Computed values

Q: What does r2SCAN-D4//ωB97X-D3(BJ) give for the vapor-phase elimination of atomic F from TeF₆ to give TeF₅ (remark: not checked against measurements)?
A: The bond dissociation energy at 0 K is 4.16 eV.

Task: estimate the r2SCAN-D4//ωB97X-D3(BJ) result for the gas-phase dissociation AsH2(NCO) → AsH2 + NCO (remark: not checked against measurements).
Answer: bond dissociation energy at 0 K 3.04 eV

Q: What does B2GP-PLYP-D3(BJ)//ωB97X-D3(BJ) give for vapor-phase SnH₃(NH₂) splitting into neutral SnH₃ and NH₂ fragments (remark: not checked against measurements)?
A: The bond dissociation energy at 0 K is 3.11 eV.

Task: estimate the r2SCAN-D4//ωB97X-D3(BJ) result for the gas-phase dissociation LaCl2(SH) → LaCl(SH) + Cl (remark: not checked against measurements).
Answer: bond dissociation energy at 0 K 5.30 eV

Q: What does PBE0-D3(BJ)//ωB97X-D3(BJ) give for vapor-phase RuF₂(CO)₂ splitting into neutral RuF₂(CO) and CO fragments (remark: not checked against measurements; a ground state's spin is unsure)?
A: The bond dissociation energy at 0 K is 1.39 eV.

Q: What does CCSD(T)//ωB97X-D3(BJ) give for the vapor-phase elimination of atomic Cl from GaCl₂Br to give GaClBr (remark: not checked against measurements)?
A: The bond dissociation energy at 0 K is 4.12 eV.

Task: estimate the r2SCAN-D4//ωB97X-D3(BJ) result for the gas-phase dissociation CrBr3 → CrBr2 + Br (remark: not checked against measurements).
Answer: bond dissociation energy at 0 K 2.68 eV

Q: What does PBE0-D3(BJ)//ωB97X-D3(BJ) give for the gas-phase dissociation CF3CHF → C2HF3 + F (parent molecule: 1,2,2,2-tetrafluoroethyl radical) (remark: not checked against measurements)?
A: The bond dissociation energy at 0 K is 2.94 eV.

Task: estimate the CCSD(T)//ωB97X-D3(BJ) result for the vapor-phase elimination of atomic F from CF₄ to give CF₃ (remark: not checked against measurements).
Answer: bond dissociation energy at 0 K 5.56 eV

Q: What does PBE0-D3(BJ)//ωB97X-D3(BJ) give for the vapor-phase elimination of atomic H from OCH₂CF₃ to give CF₃CHO (parent molecule: 2,2,2-trifluoroethoxyl radical) (remark: not checked against measurements)?
A: The bond dissociation energy at 0 K is 1.15 eV.

Q: What does CCSD(T)//ωB97X-D3(BJ) give for the gas-phase dissociation SH(NMe2) → SH + NMe2 (remark: not checked against measurements)?
A: The bond dissociation energy at 0 K is 2.52 eV.

Task: estimate the PBE0-D3(BJ)//ωB97X-D3(BJ) result for the vapor-phase elimination of atomic F from CoOF₂ to give CoOF (remark: not checked against measurements).
Answer: bond dissociation energy at 0 K 2.59 eV

Task: estimate the PBE0-D3(BJ)//ωB97X-D3(BJ) result for the vapor-phase elimination of atomic H from GeHI to give GeI (remark: not checked against measurements).
Answer: bond dissociation energy at 0 K 2.63 eV

Task: estimate the PBE0-D3(BJ)//ωB97X-D3(BJ) result for vapor-phase SiH₂(OH₂) splitting into neutral SiH₂ and H₂O fragments (remark: not checked against measurements).
Answer: bond dissociation energy at 0 K 0.64 eV

Task: estimate the r2SCAN-D4//ωB97X-D3(BJ) result for the gas-phase dissociation IrCp(CO)(PH3) → IrCp(PH3) + CO (remark: not checked against measurements).
Answer: bond dissociation energy at 0 K 3.25 eV

Task: estimate the CCSD(T)//ωB97X-D3(BJ) result for the vapor-phase elimination of atomic H from SnH₂Br₂ to give SnHBr₂ (remark: not checked against measurements).
Answer: bond dissociation energy at 0 K 3.01 eV